{"compound": "CrN", "space_group": "P6_3/mmc, hexagonal", "method": "PBEsol", "E_form [eV per atom]": -0.73, "observed": "CrN (Fm-3m): formation enthalpy = -117.88 kJ/mol (298 K)"}
{"compound": "TiZrSi2O8", "space_group": "I-4m2", "method": "PBEsol", "E_form [eV per atom]": -3.07}
{"compound": "MoW2Ge2Si4", "space_group": "C2/m, monoclinic", "method": "r2SCAN", "E_form [eV per atom]": -0.21}
{"compound": "MnGeO4", "space_group": "Cmmm", "method": "revPBE", "remark": "not the ground state; doubtful: it includes the strain energy of another functional's geometry", "E_form [eV per atom]": -1.48}
{"compound": "VMo3S8", "space_group": "Pmm2, orthorhombic", "method": "PET-OMat-S (machine-learned potential)", "remark": "doubtful: it includes the strain energy of another functional's geometry", "E_form [eV per atom]": -0.86}
{"compound": "PtMnSc", "space_group": "Amm2, orthorhombic", "method": "PBE", "E_form [eV per atom]": -0.65}
{"compound": "YVCo3C", "space_group": "P6/mmm", "method": "PBE", "E_form [eV per atom]": -0.18}
{"compound": "InS", "space_group": "P6_3mc, hexagonal", "method": "PET-MAD-S 1.6 (machine-learned potential)", "E_form [eV per atom]": -0.41, "observed": "InS (Pnnm): formation enthalpy = -32 kcal/mol (298 K)"}
{"compound": "PbNiCoMn", "space_group": "F-43m, cubic", "method": "PBE", "E_form [eV per atom]": 0.22}
{"compound": "Zn2SSe", "space_group": "P3m1, trigonal", "method": "SevenNet-l3i5 (machine-learned potential)", "E_form [eV per atom]": -0.75}
{"compound": "B2 ZrCu", "method": "PET-OMat-S (machine-learned potential)", "E_form [eV per atom]": -0.12}
{"compound": "Cd2K2Cl3I3", "space_group": "P-4m2, tetragonal", "method": "PBE", "E_form [eV per atom]": -1.19}
{"compound": "NbHf2N2", "space_group": "R3m, rhombohedral", "method": "PET-OMAD-S (machine-learned potential)", "E_form [eV per atom]": -1.49}
{"compound": "AgK5S3", "space_group": "P-62m, hexagonal", "method": "PBEsol", "E_form [eV per atom]": -0.82}
{"compound": "clinoenstatite (MgSiO3)", "method": "PBE", "remark": "doubtful: it includes the strain energy of another functional's geometry", "E_form [eV per atom]": -2.82, "observed": "formation enthalpy = -3088 kJ/mol for Mg2Si2O6, or -3.2005 eV/atom (clinoenstatite, 298 K)"}
{"compound": "Ag3Au3Sn2", "space_group": "R3m", "method": "PW91", "E_form [eV per atom]": -0.01}